| crystal | system | method | remark | result |
|---|---|---|---|---|
| amorphous In-Ga-Zn-O (In:Ga:Zn = 2:1:3) | O atom (bonded to 1 In and 3 Zn; 2.38 Å from the defect) at an O vacancy (charge +2; the missing O was bonded to 1 Ga and 2 Zn; nearest metals Zn at 2.0 Å, Ga at 2.4 Å, Zn at 2.7 Å, Zn at 2.8 Å and Ga at 3.3 Å) | r2SCAN | such values missed their lab check; a learned potential made the glass; includes a lasting rearrangement of the glass | ¹⁷O quadrupole coupling constant (C_Q) 1.96 MHz; asymmetry parameter η of the electric field gradient tensor 0.86 |
| polar orthorhombic (Pca21) HfO2 with Ti on 12.5% of the cation sites | (111) epitaxial film, biaxial strain of 0%, alloy modelled by one Hf28Ti4O64 SQS, spatially uniform switching where the spacer layers turn polar and the polar layers turn into spacers | r2SCAN+rVV10 | not checked against measurements | polarization reversal barrier 59.7 meV per formula unit; energy of the switched state relative to the initial state, with the dopant sites unchanged -0.3 meV per formula unit; half of the polarisation reversal 2P_s along the c-axis 54.1 μC/cm2; spontaneous polarization Ps perpendicular to the film plane 31.5 μC/cm2 |
| interstitial oxygen close to the interface of o-HfO2(100) with amorphous SiO2 | 5.6 Å into the orthorhombic HfO2 from interface 2, bonded to 3 Hf + 1 O at charge 0, bonded to 3 Hf at charge -2 | HSE06 | one site in one model; a metastable level; this method missed its lab check | (0/-1) charge transition level above the VBM of orthorhombic HfO2 2.90 eV; EC − ε(0/-1) for orthorhombic HfO2 3.13 eV; thermodynamic transition level ε(0/-1) relative to the valence band maximum of amorphous SiO2 3.30 eV; energy from the 0/-1 transition level up to the amorphous SiO2 CBM 4.17 eV; (-1/-2) charge transition level above the VBM of orthorhombic HfO2 1.83 eV; EC − ε(-1/-2) for orthorhombic HfO2 4.20 eV |
| additional O atom in a-W4N | most stable position in a single cell, tungsten neighbors at 1.99, 2.02, 2.08 and 2.11 Å | r2SCAN | a most stable site has a host atom moved to another place, and a lower one may have been missed; a learned potential made the glass | lowest of the three local vibrational mode (LVM) frequencies of O in the frozen host 436 cm^-1; partial-Hessian vibrational frequency (only the O atom displaced, middle of three modes) 527 cm^-1; frequency of the highest of three localized O vibrations with the host held fixed 699 cm^-1 |